Computed values

ScTaS4 (P2/m) by r2SCAN meta-GGA -> formation enthalpy -1.53 eV atom⁻¹
CuHS (P21) by r2SCAN+D4 -> formation enthalpy -0.17 eV atom⁻¹
Ti2AsN (P63/mmc) by r2SCAN meta-GGA -> formation enthalpy -1.43 eV atom⁻¹
GaRhO3 (P63/mmc) by r2SCAN meta-GGA -> formation enthalpy -1.50 eV atom⁻¹